Calculated properties

| formula | symmetry | theory | remark | hole mass (harmonic mean over directions) [m_e] |
|---|---|---|---|---|
| BeZnI3Br | P1 | DFT-LDA | doubtful | 1.647 |